At the DFT (r2SCAN) level, Pd₂AuIn (#123) shows a B_0 of 154 GPa. According to GAM, ScNiCoIn (#216) has a B_0 of 102 GPa.